Computed values

Calculations on Mg2Cd3ZnO6 (space group C2) with vdW-DF2 (remark: doubtful: it includes the strain energy of another functional's geometry) yield an E_f of -1.82 eV/atom.
Calculations on ScInAl2N4 (space group C2/m) with r2SCAN meta-GGA yield an E_f of -1.16 eV/atom.